Relaxed structures from a DFT study of Be on Ga's site at the threading screw (c-type) dislocation in GaN (P63mc)

They can include metastable forms and reference structures, such as a clean host or a free molecule. Learned potentials proposed many of the starting structures, and made any amorphous part.

The defect in the dipole's cell (BeGa335N336, charge +1), relaxed in r2SCAN:
672
Lattice="17.5781 -19.2567 2.5678 20.6375 19.2567 -2.5087 0 0 10.3674" pbc="T T T"
N 15.377 13.301 -1.389
N 16.964 10.536 -1.336
N 23.309 10.564 -1.298
N 24.893 13.328 -1.288
N 20.137 10.552 -1.24
N 18.544 13.313 -1.189
N 21.719 13.325 -1.16
N 20.113 16.085 -0.953
N 23.289 16.092 -0.99
Ga 13.752 8.704 -0.912
Ga 26.517 8.726 -0.874
Ga 15.346 11.455 -0.797
Ga 15.35 5.955 -0.654
Ga 24.909 5.994 -0.656
Ga 16.942 8.706 -0.679
Ga 23.325 8.729 -0.658
Ga 24.922 11.473 -0.726
Ga 20.134 8.718 -0.592
Ga 18.535 11.461 -0.616
Ga 21.728 11.471 -0.593
Ga 16.933 14.21 -0.574
Ga 18.543 5.965 -0.504
Ga 21.729 5.979 -0.503
Ga 20.123 14.214 -0.461
Ga 23.317 14.22 -0.508
Ga 16.96 3.215 -0.324
Ga 20.146 3.224 -0.273
Ga 23.321 3.243 -0.333
Ga 18.513 16.961 -0.251
N 4.249 3.24 -0.248
Ga 21.698 16.965 -0.229
N 32.777 3.216 -0.051
Ga 12.197 0.481 0.027
Ga 15.387 0.469 -0.009
Ga 18.573 0.47 0.005
Ga 21.75 0.483 0.017
Ga 24.903 0.522 -0.009
N 7.491 3.227 0.072
N 9.24 0.416 0.221
Ga 2.624 2.289 0.229
Ga 34.429 2.27 0.341
Ga 23.39 -2.26 0.385
Ga 5.816 2.288 0.367
N 28.261 -3.158 0.495
Ga 13.822 -2.287 0.472
Ga 31.154 2.347 0.545
N 9.051 5.949 0.511
N 31.207 5.968 0.482
Ga 26.583 -2.22 0.629
N 29.473 3.285 0.665
N 10.618 8.705 0.7
N 29.649 8.728 0.747
Ga 24.986 -5.005 0.785
N 8.942 -3.152 0.78
N 10.734 3.214 0.836
Ga 32.855 5.023 0.819
N 7.427 -5.931 0.922
Ga 12.24 -5.037 0.899
Ga 10.631 -2.274 0.938
Ga 9.04 2.395 0.891
Ga 7.389 5.038 0.88
N 12.22 5.946 0.979
N 28.038 5.986 0.957
N 13.791 8.699 1.043
Ga 10.647 -7.786 1.141
Ga 26.567 -7.777 1.084
N 26.476 8.737 1.082
Ga 28.153 -4.994 1.195
N 31.378 -3.169 1.156
Ga 8.983 7.785 1.155
N 15.388 11.442 1.156
N 24.895 11.497 1.229
N 5.812 -3.168 1.321
Ga 29.694 5.06 1.349
N 15.371 5.921 1.303
N 24.895 5.958 1.299
N 16.963 8.688 1.275
N 23.309 8.722 1.296
N 18.552 11.464 1.337
Ga 9.06 -5.002 1.363
N 13.799 3.137 1.444
N 26.477 3.179 1.365
Ga 10.582 5.038 1.405
N 20.136 8.706 1.361
N 21.723 11.481 1.36
N 16.975 14.223 1.38
N 23.307 14.252 1.447
Ga 7.476 -7.782 1.503
Ga 29.738 -7.787 1.45
N 34.517 -3.171 1.514
N 18.55 5.933 1.451
N 21.726 5.947 1.451
Ga 12.163 7.793 1.542
N 20.136 14.237 1.492
Ga 29.747 -2.209 1.563
N 16.972 3.165 1.633
N 23.331 3.182 1.624
Ga 28.104 7.811 1.568
Ga 31.327 -5.037 1.691
N 7.164 -0.381 1.683
N 28.298 0.378 1.676
N 20.154 3.178 1.683
Ga 13.755 10.539 1.65
Ga 26.517 10.566 1.725
N 18.547 16.994 1.703
N 21.714 17.002 1.725
Ga 5.872 -5.04 1.788
N 1.021 -0.409 1.846
N 4.165 -0.393 1.814
N 32.875 -0.379 1.844
Ga 26.524 5.065 1.846
Ga 15.347 7.785 1.843
Ga 15.368 13.258 1.842
Ga 7.39 -2.266 1.899
N 36.063 -0.409 1.9
N 15.407 0.394 1.947
Ga 28.136 2.34 1.868
Ga 13.754 5.033 1.874
Ga 24.925 7.813 1.863
Ga 16.949 10.528 1.895
Ga 23.329 10.559 1.933
Ga 24.922 13.314 1.94
N 29.561 -0.272 2.043
N 12.235 0.29 1.975
N 18.589 0.417 1.961
N 21.78 0.425 1.973
N 24.991 0.417 1.955
Ga 18.544 7.791 2.001
Ga 21.736 7.805 2.009
Ga 20.138 10.546 1.991
Ga 18.541 13.286 2.04
Ga 32.905 -2.291 2.148
Ga 12.231 2.227 2.063
Ga 16.952 5.043 2.101
Ga 23.334 5.06 2.096
Ga 21.729 13.301 2.07
N 18.609 -16.023 2.241
Ga 4.241 -2.285 2.192
N 2.621 2.35 2.185
Ga 20.145 5.051 2.168
Ga 23.316 16.054 2.237
N 15.388 -16.03 2.28
N 17.014 -2.338 2.274
N 20.209 -2.326 2.26
N 23.416 -2.32 2.343
Ga 8.8 0.344 2.317
Ga 15.386 2.288 2.319
Ga 24.943 2.322 2.301
N 34.444 2.347 2.298
N 5.806 2.371 2.317
Ga 20.125 16.042 2.275
N 13.832 -2.364 2.423
Ga 18.567 2.299 2.399
Ga 21.754 2.31 2.402
N 16.998 -13.291 2.489
N 20.213 -13.284 2.505
N 18.612 -5.071 2.48
N 21.813 -5.06 2.532
N 13.781 -13.294 2.633
N 18.607 -10.549 2.599
N 17.008 -7.815 2.623
N 20.213 -7.806 2.613
N 15.415 -5.083 2.577
N 26.654 -2.324 2.604
Ga 2.594 0.462 2.587
Ga 5.712 0.467 2.599
Ga 31.375 0.576 2.628
N 31.215 2.448 2.563
N 23.427 -13.29 2.693
N 15.398 -10.557 2.675
N 21.816 -10.544 2.681
N 25.013 -5.041 2.741
Ga 13.846 -0.466 2.745
Ga 17.008 -0.455 2.697
Ga 20.187 -0.445 2.702
Ga 23.379 -0.43 2.73
Ga 34.48 0.451 2.66
Ga 37.649 0.456 2.651
Ga 17.004 -16.972 2.784
N 13.807 -7.822 2.788
N 23.415 -7.796 2.755
Ga 26.589 -0.412 2.763
N 7.423 5.055 2.835
N 32.84 5.099 2.773
N 12.191 -10.545 2.906
N 25.016 -10.548 2.919
N 12.23 -5.096 2.851
N 10.682 -2.426 2.893
N 8.962 2.26 2.855
Ga 18.602 -14.221 3.049
N 26.602 -7.793 3.039
Ga 18.618 -3.203 2.974
Ga 21.805 -3.188 3.014
Ga 4.197 3.213 2.978
Ga 15.407 -14.23 3.103
Ga 21.789 -14.217 3.147
N 10.606 -7.777 3.098
Ga 15.446 -3.216 3.058
Ga 10.716 -0.544 3.094
N 9.03 7.767 3.113
Ga 17.011 -11.474 3.227
Ga 20.199 -11.464 3.234
Ga 17.027 -5.965 3.197
Ga 20.209 -5.951 3.179
N 28.202 -5.054 3.152
Ga 25.005 -3.159 3.19
Ga 32.874 3.213 3.155
Ga 15.427 -8.727 3.334
Ga 18.612 -8.714 3.25
Ga 21.797 -8.704 3.32
Ga 23.393 -5.937 3.31
N 9.009 -5 3.323
Ga 7.371 3.18 3.281
N 29.627 5.047 3.298
Ga 13.821 -11.478 3.377
Ga 23.382 -11.464 3.402
N 29.783 -7.797 3.407
Ga 13.853 -5.984 3.375
Ga 12.308 -3.252 3.354
N 10.626 4.975 3.364
Ga 24.974 -8.706 3.539
N 7.431 -7.758 3.461
N 29.926 -2.464 3.499
N 12.203 7.755 3.5
N 28.065 7.795 3.525
Ga 12.236 -8.717 3.566
Ga 26.558 -5.946 3.609
N 31.411 -5.084 3.64
N 13.788 10.529 3.606
Ga 10.645 -11.475 3.685
Ga 10.655 -5.947 3.723
N 5.844 -4.985 3.746
Ga 28.193 -3.226 3.719
Ga 8.975 5.931 3.735
Ga 31.287 5.942 3.717
N 26.485 10.564 3.681
N 27.965 2.247 3.809
N 13.795 4.988 3.831
N 26.472 5.04 3.802
N 15.376 7.765 3.799
N 24.895 7.802 3.816
N 16.964 10.535 3.848
N 15.374 13.302 3.795
Ga 9.06 -8.703 3.906
Ga 28.148 -8.71 3.873
N 7.431 -2.185 3.857
Ga 29.638 3.227 3.895
Ga 10.571 8.703 3.928
N 20.138 10.55 3.944
N 23.311 10.562 3.887
N 24.894 13.328 3.896
Ga 29.747 -5.967 4.039
Ga 9.075 -3.186 3.979
N 12.24 2.18 4.009
Ga 10.567 3.15 4.008
N 23.308 5.039 4.048
N 18.552 7.779 3.954
N 21.725 7.794 3.961
Ga 29.703 8.714 3.975
N 18.546 13.308 3.994
N 21.72 13.323 4.024
N 32.985 -2.275 4.095
N 4.256 -2.236 4.147
Ga 29.746 -0.667 4.124
N 16.967 5.012 4.055
N 20.141 5.026 4.121
Ga 7.473 -5.941 4.15
Ga 12.158 5.94 4.206
Ga 28.118 5.972 4.202
N 20.115 16.081 4.231
N 23.291 16.091 4.194
N 15.384 2.247 4.272
N 24.886 2.288 4.253
Ga 13.751 8.702 4.271
Ga 26.521 8.726 4.311
Ga 31.387 -3.3 4.404
N 18.561 2.265 4.353
N 21.733 2.276 4.355
Ga 15.344 11.454 4.386
Ga 5.886 -3.19 4.544
N 2.653 0.5 4.54
N 5.87 0.521 4.537
Ga 15.349 5.954 4.529
Ga 24.926 5.985 4.524
Ga 16.942 8.705 4.504
Ga 23.329 8.725 4.526
Ga 24.923 11.473 4.458
N 31.337 0.423 4.587
N 34.504 0.484 4.612
N 37.679 0.492 4.605
Ga 26.526 3.252 4.61
Ga 20.136 8.716 4.592
Ga 18.536 11.457 4.568
Ga 21.729 11.468 4.59
Ga 16.935 14.2 4.611
N 17.007 -16.916 4.74
Ga 34.526 -3.233 4.739
N 13.778 -0.508 4.704
N 16.979 -0.49 4.652
N 20.163 -0.481 4.656
N 23.323 -0.475 4.682
N 26.425 -0.464 4.723
Ga 13.754 3.208 4.662
Ga 18.544 5.965 4.68
Ga 21.735 5.978 4.681
Ga 20.124 14.211 4.723
Ga 23.317 14.219 4.677
N 18.602 -3.226 4.93
Ga 7.509 -0.441 4.912
N 4.26 3.236 4.936
Ga 16.959 3.215 4.859
Ga 20.148 3.226 4.911
Ga 23.33 3.246 4.851
Ga 18.513 16.955 4.933
N 18.605 -14.173 5.004
N 15.394 -3.233 5.015
N 21.808 -3.219 4.97
Ga 4.255 -0.457 5.043
Ga 28.025 0.544 4.961
Ga 21.698 16.964 4.955
N 15.402 -14.176 5.059
N 21.803 -14.169 5.1
N 20.214 -5.962 5.133
Ga 1.056 -0.461 5.075
Ga 32.907 -0.51 5.053
Ga 36.088 -0.472 5.13
N 10.499 -0.431 5.082
N 32.857 3.235 5.092
N 17.006 -11.441 5.181
N 20.21 -11.437 5.188
N 18.611 -8.703 5.204
N 17.006 -5.967 5.152
N 25.02 -3.21 5.151
Ga 12.214 0.474 5.188
Ga 15.392 0.469 5.171
Ga 18.573 0.471 5.188
Ga 21.744 0.485 5.199
Ga 24.887 0.52 5.179
N 13.802 -11.441 5.332
N 15.404 -8.706 5.288
N 21.817 -8.702 5.275
N 13.797 -5.97 5.332
N 23.423 -5.958 5.267
N 12.179 -3.22 5.316
N 7.501 3.225 5.256
N 23.412 -11.45 5.357
Ga 2.635 2.288 5.413
Ga 15.414 -16.057 5.503
Ga 18.598 -16.049 5.468
N 12.197 -8.707 5.523
N 25.016 -8.716 5.496
Ga 17.011 -2.286 5.503
Ga 20.197 -2.278 5.488
N 9.306 0.32 5.465
Ga 5.828 2.282 5.548
Ga 34.474 2.272 5.528
N 10.602 -11.466 5.645
N 26.618 -5.956 5.568
Ga 23.383 -2.259 5.567
Ga 17.007 -13.303 5.718
Ga 20.191 -13.295 5.734
N 10.591 -5.941 5.683
Ga 18.611 -5.036 5.71
N 28.238 -3.176 5.677
Ga 13.833 -2.288 5.656
Ga 31.339 2.212 5.733
N 31.214 5.944 5.68
N 9.051 5.952 5.695
Ga 18.605 -10.545 5.829
N 28.195 -8.727 5.831
Ga 20.204 -7.787 5.843
Ga 15.427 -5.044 5.807
Ga 21.798 -5.026 5.761
Ga 26.56 -2.231 5.803
N 29.622 3.19 5.826
Ga 13.825 -13.304 5.863
Ga 23.373 -13.3 5.92
Ga 15.42 -10.551 5.905
Ga 21.792 -10.541 5.91
N 9.018 -8.702 5.863
Ga 17.017 -7.795 5.854
N 10.618 8.706 5.884
N 29.657 8.726 5.931
Ga 13.831 -7.802 6.019
Ga 23.39 -7.781 5.984
N 29.786 -5.955 5.995
Ga 24.979 -5.011 5.97
N 8.957 -3.154 5.96
N 10.731 3.216 6.008
Ga 32.868 5.004 6.012
Ga 12.234 -10.554 6.136
Ga 24.976 -10.55 6.146
N 7.43 -5.928 6.108
Ga 12.248 -5.041 6.083
Ga 10.652 -2.276 6.091
Ga 9.048 2.397 6.066
Ga 7.392 5.037 6.064
N 12.22 5.946 6.163
N 28.087 5.949 6.156
N 13.791 8.699 6.227
Ga 10.65 -7.781 6.324
Ga 26.565 -7.781 6.267
N 31.356 -3.164 6.341
Ga 8.983 7.786 6.338
N 26.488 8.727 6.265
N 15.388 11.443 6.34
Ga 28.145 -5.005 6.375
N 24.9 11.495 6.413
Ga 9.065 -5 6.546
N 5.814 -3.167 6.504
N 15.373 5.923 6.486
N 24.909 5.952 6.477
N 16.964 8.689 6.458
N 20.138 8.707 6.545
N 23.314 8.72 6.48
N 18.552 11.465 6.521
N 21.724 11.48 6.544
Ga 29.737 -7.79 6.634
N 13.801 3.144 6.623
N 26.558 3.162 6.565
Ga 10.581 5.038 6.582
Ga 29.717 4.957 6.584
N 18.553 5.933 6.634
N 21.733 5.947 6.635
N 16.971 14.227 6.566
N 23.307 14.252 6.631
Ga 7.477 -7.778 6.688
N 34.522 -3.188 6.695
Ga 29.701 -2.215 6.721
Ga 12.163 7.794 6.725
Ga 28.119 7.792 6.745
N 20.135 14.238 6.676
N 16.974 3.167 6.816
N 23.347 3.184 6.807
Ga 13.755 10.54 6.834
Ga 31.32 -5.038 6.87
N 7.175 -0.381 6.873
N 28.227 0.423 6.938
N 20.159 3.178 6.867
Ga 26.522 10.56 6.908
N 18.538 16.996 6.887
N 21.708 17.003 6.909
Ga 5.873 -5.04 6.973
N 1.026 -0.411 7.03
N 4.169 -0.395 6.993
N 32.896 -0.433 7.019
Ga 26.539 5.051 7.022
Ga 15.348 7.787 7.027
Ga 24.932 7.807 7.044
Ga 15.366 13.258 7.026
Ga 7.397 -2.278 7.079
N 36.072 -0.418 7.087
N 15.408 0.399 7.129
N 18.587 0.418 7.145
N 24.97 0.421 7.14
Ga 28.272 2.37 7.129
Ga 13.756 5.037 7.057
Ga 16.95 10.529 7.078
Ga 23.332 10.558 7.116
Ga 24.924 13.314 7.124
N 12.244 0.318 7.151
N 21.775 0.426 7.157
Ga 12.227 2.252 7.239
Ga 18.545 7.792 7.185
Ga 21.739 7.804 7.192
Ga 20.138 10.547 7.175
Ga 18.539 13.289 7.224
Ga 32.908 -2.318 7.329
N 29.465 -0.295 7.28
Ga 16.954 5.044 7.285
Ga 23.343 5.061 7.279
Ga 21.728 13.302 7.253
N 18.623 -16.021 7.423
Ga 4.242 -2.285 7.377
N 20.207 -2.324 7.444
N 2.631 2.349 7.369
Ga 20.149 5.052 7.352
Ga 23.312 16.055 7.421
N 15.418 -16.025 7.457
N 17.011 -2.335 7.458
N 23.412 -2.317 7.527
Ga 8.781 0.358 7.493
Ga 15.387 2.293 7.502
Ga 24.971 2.324 7.466
N 34.494 2.337 7.482
N 5.815 2.37 7.497
Ga 20.118 16.045 7.459
N 13.829 -2.352 7.609
Ga 18.57 2.301 7.582
Ga 21.763 2.311 7.583
N 31.405 2.308 7.608
N 17.004 -13.288 7.673
N 20.217 -13.284 7.689
N 18.61 -5.07 7.664
N 21.812 -5.06 7.716
N 13.788 -13.291 7.821
N 18.608 -10.548 7.783
N 17.007 -7.813 7.808
N 20.212 -7.805 7.797
N 15.411 -5.079 7.761
N 26.645 -2.316 7.785
Ga 34.478 0.444 7.832
Ga 2.596 0.461 7.771
Ga 5.705 0.469 7.783
Ga 31.396 0.516 7.816
Ga 37.652 0.454 7.834
N 23.429 -13.291 7.878
N 15.399 -10.553 7.859
N 21.817 -10.544 7.866
N 23.414 -7.795 7.939
N 25.012 -5.039 7.927
Ga 13.855 -0.456 7.933
Ga 17.008 -0.453 7.882
Ga 20.185 -0.444 7.886
Ga 23.372 -0.426 7.914
Ga 26.571 -0.401 7.917
Ga 17.022 -16.972 7.968
N 13.803 -7.816 7.974
N 12.221 -5.078 8.037
N 8.98 2.226 8.035
N 7.433 5.04 8.018
N 32.83 5.06 7.97
N 12.19 -10.548 8.094
N 25.016 -10.548 8.103
N 10.666 -2.364 8.061
Ga 18.606 -14.22 8.234
N 26.601 -7.793 8.223
Ga 15.442 -3.212 8.244
Ga 18.616 -3.202 8.158
Ga 21.804 -3.187 8.197
Ga 4.203 3.212 8.162
Ga 15.415 -14.229 8.289
Ga 21.792 -14.22 8.331
N 10.606 -7.772 8.282
N 28.199 -5.055 8.335
Ga 10.806 -0.501 8.267
Ga 32.875 3.166 8.34
N 9.031 7.765 8.297
Ga 17.012 -11.472 8.411
Ga 20.201 -11.464 8.418
Ga 18.612 -8.713 8.434
Ga 17.025 -5.963 8.381
Ga 20.208 -5.951 8.362
Ga 25.003 -3.155 8.373
Ga 15.425 -8.724 8.518
Ga 21.797 -8.704 8.504
Ga 23.392 -5.936 8.494
N 9.011 -4.982 8.508
Ga 12.295 -3.232 8.53
Ga 7.376 3.166 8.475
N 10.629 4.973 8.546
Ga 13.822 -11.479 8.562
Ga 23.383 -11.464 8.587
N 7.434 -7.755 8.645
N 29.783 -7.796 8.591
Ga 13.846 -5.977 8.56
N 29.562 4.884 8.566
Ga 24.973 -8.706 8.723
N 29.916 -2.47 8.687
N 12.203 7.757 8.683
N 28.059 7.793 8.701
Ga 12.233 -8.72 8.752
Ga 26.555 -5.947 8.794
N 31.409 -5.084 8.82
N 13.789 10.531 8.79
Ga 10.643 -11.495 8.877
Ga 10.651 -5.942 8.909
N 5.845 -4.979 8.931
Ga 28.176 -3.231 8.9
Ga 8.979 5.93 8.92
Ga 31.224 5.86 8.896
N 26.484 10.563 8.863
N 7.426 -2.162 9.039
N 13.798 4.99 9.015
N 26.437 5.051 8.978
N 15.376 7.766 8.982
N 24.889 7.806 8.999
Ga 9.062 -8.706 9.091
Ga 28.148 -8.709 9.057
N 28.018 2.358 9.058
N 18.551 7.779 9.138
N 21.722 7.795 9.145
Ga 10.571 8.704 9.112
Ga 29.746 -5.967 9.223
Ga 9.063 -3.167 9.174
N 12.253 2.188 9.188
Ga 10.607 3.168 9.231
N 16.967 5.012 9.239
N 23.299 5.038 9.233
Ga 29.701 8.701 9.157
Ga 7.474 -5.937 9.334
N 32.97 -2.265 9.283
N 4.251 -2.233 9.332
Ga 29.746 -0.689 9.277
N 20.137 5.025 9.305
N 24.868 2.278 9.421
Be 29.168 3.468 9.444
Ga 12.162 5.944 9.391
Ga 28.093 5.974 9.365
N 15.387 2.247 9.456
N 18.561 2.263 9.536
N 21.729 2.273 9.537
Ga 31.387 -3.308 9.592
Ga 5.886 -3.181 9.731
N 2.638 0.501 9.724
N 5.838 0.535 9.714
N 16.976 -0.49 9.836
N 20.167 -0.482 9.841
N 31.248 0.429 9.809
N 34.463 0.485 9.791
N 37.66 0.492 9.79
Ga 26.466 3.274 9.777
N 17.026 -16.918 9.924
Ga 34.515 -3.224 9.925
N 13.763 -0.502 9.888
N 23.339 -0.475 9.87
N 26.479 -0.434 9.885
Ga 13.761 3.209 9.851
N 18.601 -3.226 10.114
Ga 7.473 -0.408 10.116
Ga 28.009 0.674 10.09
N 15.403 -14.179 10.245
N 18.608 -14.173 10.188
N 15.387 -3.232 10.2
N 21.813 -3.218 10.154
Ga 4.241 -0.453 10.231
N 10.427 -0.353 10.224
N 21.807 -14.17 10.284
N 17.003 -5.967 10.335
N 20.215 -5.961 10.317
N 25.037 -3.195 10.336
Ga 1.042 -0.46 10.258
Ga 32.865 -0.493 10.252
Ga 36.064 -0.467 10.309
N 17.005 -11.441 10.365
N 20.211 -11.437 10.372
N 18.61 -8.702 10.388
N 13.796 -11.452 10.517
N 23.416 -11.454 10.541
N 15.4 -8.709 10.472
N 21.819 -8.702 10.459
N 13.79 -5.969 10.516
N 23.427 -5.954 10.452
N 12.157 -3.204 10.492
Ga 15.431 -16.061 10.688
Ga 18.607 -16.049 10.652
N 12.189 -8.722 10.709
N 25.018 -8.714 10.68
Ga 17.008 -2.287 10.687
Ga 20.198 -2.279 10.672
N 10.584 -11.515 10.834
N 26.624 -5.949 10.753
Ga 17.006 -13.303 10.901
Ga 20.193 -13.294 10.918
N 10.586 -5.943 10.867
Ga 18.61 -5.037 10.894
Ga 21.8 -5.025 10.945
Ga 13.811 -13.318 11.043
Ga 18.604 -10.545 11.013
N 9.017 -8.711 11.048
N 28.196 -8.725 11.014
Ga 17.014 -7.796 11.037
Ga 20.204 -7.787 11.026
Ga 15.423 -5.045 10.991
Ga 23.379 -13.306 11.103
Ga 15.414 -10.556 11.088
Ga 21.794 -10.542 11.094
Ga 13.824 -7.808 11.202
Ga 23.392 -7.779 11.167
N 29.79 -5.951 11.18
Ga 12.217 -10.58 11.316
Ga 24.978 -10.549 11.33
